Simulation summary

We ran r2SCAN on Ni3Cu3Sn2 (Pm, no. 6) (uniaxially strained by -1% along [100]) and found that its lattice parameter a is 4.554 angstrom, its lattice parameter b is 4.296 angstrom, its lattice constant c is 5.374 angstrom, its D_calc is 9.544 g/cm^3, its average nearest-neighbor distance is 2.556 angstrom and its distance from copper to the closest atom in its first coordination shell is 2.522 angstrom. We ran WC on ordered Ge0.2Si0.8C (I-4m2, no. 119) (+2.4% strain along [110], no Poisson relaxation) and found that its theoretical bandgap energy is 1.18 eV.